Simulation summary

At the PBE0 level, Al on Hf's site next to La on Hf's site in HfO2 (Pca21) (remark: the host may rearrange around Al_Hf–La_Hf(0)) shows a binding energy (> 0 is attractive) for (Al_Hf–La_Hf)^0 from Al_Hf^0 + La_Hf^0 of 1.63 eV.
At the r2SCAN+rVV10 with HSE06 band edges level, a Mg interstitial in NiAs-type magnesium telluride (under the most favorable growth conditions for the defect) (remark: further charges may be stable) shows a defect formation energy at mid-gap of 0.51 eV.
At the r2SCAN with HSE06 band edges level, an O vacancy in monoclinic Ba2Sn3O8 (C2/m) (8j position, fractional coordinates 0.09, 0.22, 0.89, at the defect's most favourable allowed chemical potentials) (remark: further charges may be stable) shows a formation energy (charge +2, Fermi level at VBM) of -3.37 eV, a formation energy (charge +1, Fermi level at VBM) of -1.00 eV and a formation energy (charge 0, Fermi level at VBM) of 1.32 eV.
At the r2SCAN level, a (010)-oriented orthorhombic Y2CrS4 surface (Pca21) (terminated by S (out of YCrS3), with YCrS2 (out of YCrS3) and Y beneath, from the bulk band edges) shows an IP of 4.81 eV.
At the r2SCAN level, a (10-14)-oriented rhombohedral ordered Mg0.5Hg0.5S surface (R3m) (terminated by a half-occupied layer of MgHg, with S beneath, from the bulk band edges) shows a CBM depth below vacuum of 5.37 eV.
According to HSE06, a (101)-oriented orthorhombic AgNb3O8 surface (Ibam) (terminated by a half-occupied layer of O, with 2 O beneath, from the bulk band edges) has a CBM depth below vacuum of 4.81 eV.
At the r2SCAN level, a neutral W vacancy in monoclinic tungstia (WO3) (P21/c) (W-rich) shows an E_form of 13.64 eV.
At the r2SCAN level, a (010)-oriented monoclinic Ag3SnP7 surface (P21/m) (Ag-terminated, with 2 P beneath, from the bulk band edges) shows an IP of 5.04 eV.
At the r2SCAN with HSE06 band edges level, a La interstitial in cubic BaLa2O4 (Fd-3m) (remark: further charges may be stable) shows a number of unpaired electrons in the +3 charge state of 0.00 and a number of unpaired electrons in the +2 charge state of 1.
According to HSE06, the Sc-P pair (Sc_Ga–P_N) in gallium mononitride (GaN) (remark: P_N–Sc_Ga(+6) can rearrange into a lower defect; P_N–Sc_Ga(+6) may not be converged) has a net spin moment at charge +6 of 0 μ_B.
At the r2SCAN level, a random solid solution of Mn0.75Ti0.25B (Pnma) shows a formation energy of -0.53 eV atom⁻¹.
At the r2SCAN level, orthorhombic SrNb6O16 (Amm2) shows a distance to the convex hull of 19 meV per atom, a cohesive energy per atom of 6.70 eV atom⁻¹ and a ρ of 5.04 g/cm^3.